r²SCAN gives the (110) surface of Ta4WMo in P4/mmm (4.5 Å film) a surface formation energy of 2.85 J m⁻². r²SCAN+D3(BJ) gives the (001) surface of Ca2NF in Fd-3m (4.9 Å film) a surface formation energy of 0.84 J m⁻².